Calculated properties

HfO2 (100) surface in #137, 7.1 Å thick film / HSE06@PBE / IP: 6.98 eV
ordered Al0.4Ga0.6P (100) surface in #119, 7.8 Å thick film / DFT-PBEsol / IP: 5.52 eV
AlSb (110) surface, 8.7 Å thick film / LAK / IP: 5.08 eV [lab value: ionisation energy = 5.22 eV (single crystal, (110) face, 2e+17 carriers per cm³, 300 K, p-type, photoemission threshold)]
ScIn2N3 in Cmc21, (100) surface, 16.0 Å film / DFT-r2SCAN / IP: 5.59 eV